Formula, Symmetry, System, Method, Remark, Calculated band gap [eV]
InAg2Au, I4/mmm, -, TM, -, 0.0
PH4Br, P4/nmm, -, HSE06+D3, -, 5.3
Mo4ZrHfO16, Pm, -, DD-r2SCANH, -, 5.9
HfPo, P63/mmc, "(11-20) surface, 7.4 Å film", HSE, -, 0.0
Zn3Cu2Sc2, C2/m, -, HSE, -, 0.0
Bi2HgSn2, P4/mbm, "(100)-oriented surface, 12.9 Å film", HSE, -, 0.0
RhIr2, Immm, "(001)-oriented surface, 12.1 Å film", HISS, -, 0.0
K2LiInAs2, Cmce, "(110) surface, 9.9 Å film", HSE, -, 1.4
TiBaF6, -, "(11-20) slab, about 7 Å thick, with Cl for the outermost F", N12-SX, -, 4.1
CuBiO3, Pnma, -, HSE, doubtful, 0.2
MgCaSe2, Amm2, -, HSE, -, 2.9
BaSbAsO6, P312, -, HSE, -, 5.1